DFT results

The initial uptake of Mo(CO)6 after the inhibitor CF3COOH (100 Pa; a layer with a one-molecule gap in each cell wherever it stays) on clean molybdenum (110) versus OH-terminated amorphous SiO2 (4.1 OH/nm²) (precursor partial pressure 10 Pa) was studied in transition-state theory on optB88-vdW//r2SCAN+rVV10 (no better than guessing on published processes) (remark: r2SCAN+rVV10 missed its lab check on sticking probabilities; first steps on ideal surfaces, not a film's selectivity; one patch of a glass that a learned potential made; the slab has a lower form; this approach missed its lab check on selectivity; uptake on Mo(110) is rough), where its lg of the substrate-to-substrate uptake rate ratio, Mo(110) divided by SiO2, T = 150 °C equals -2.6.